[PBE] CsCl-type OsSi: D_calc = 14.01 g cm⁻³, formation energy with respect to competing phases = 34 meV/atom, E_coh per atom = 6.81 eV/atom, DOS(EF) = 0.15 per eV per atom; vs observed: density 13.98 g/cm³ (CsCl type)
[PBE] Al Σ5(310) with Ag and Mg: GB energy = 0.014 J/m², work of separation W_sep = 1.66 J/m², segregation energy E_seg = -0.381 eV per solute
[r2SCAN] Hg₅Pd₃Cs₂ (#166), spin polarization neglected: E_f = -0.28 eV/atom
[RPBE] IrEuP(110) slab (#198): adsorption energy of atomic nitrogen at the GGA-RPBE level = -0.15 eV